Calculated properties

Calculations on SrPtF (space group R-3m) with DFT (r2SCAN) (remark: without LO-TO splitting) yield a top optical phonon of 287 cm-1.
Calculations on ordered GaP0.4As0.6 (space group #160) with DFT (r2SCAN) (remark: without LO-TO splitting) yield a top optical phonon of 376 cm-1.
Calculations on Cd3Zn3S5Se (space group #156) with Stillinger-Weber (force field) (remark: without LO-TO splitting) yield a top optical phonon of 445 cm-1.
Calculations on Cs2SeI4 (space group I4/mmm) (+1.2% biaxial strain in the (001) plane) with hybrid DFT (HSE06) (remark: without LO-TO splitting) yield a top optical phonon of 137 cm-1.
With r2SCAN+rVV10, we obtain for W2TiMoSe8 (space group #25) (remark: without LO-TO splitting) a top optical phonon of 333 cm-1.
With DFT (PBEsol), we obtain for AgCuCdSiSe4 (space group #82) (remark: without LO-TO splitting) a top optical phonon of 394 cm-1.
With EAM (force field), we obtain for Al3Ni2 (space group #65) (remark: doubtful: it relaxed to a cell whose proportions differ from the given one's by over 8%; without LO-TO splitting) a top optical phonon of 288 cm-1.
Calculations on BaScAgS2Se (space group Cmcm) (at 3 GPa) with DFT (r2SCAN) (remark: without LO-TO splitting) yield a top optical phonon of 318 cm-1.